Computed values

[PBE] tetragonal RbNa2CoO4 (I-42m, No. 121): density = 3.29 g/cm³, energy above competing phases = -15 meV/atom, cohesive energy = 3.81 eV/atom